{"formula": "ZrNbCr4", "sg": "F-43m", "xc": "r2SCAN", "absorption cross section per particle volume (C_abs/V) for a small sphere immersed in water, 400 to 700 nm [μm²/μm³]": 8.5, "absorption cross section per particle volume (C_abs/V) for a small sphere immersed in water, 700 to 1350 nm [μm²/μm³]": 2.3}
{"formula": "Zn₂InGa₉", "sg": "P6/mmm, no. 191", "xc": "r2SCAN", "absorption cross section per particle volume (C_abs/V) for a small sphere immersed in water, 400 to 700 nm [μm²/μm³]": 4.3, "absorption cross section per particle volume (C_abs/V) for a small sphere immersed in water, 700 to 1350 nm [μm²/μm³]": 1.2}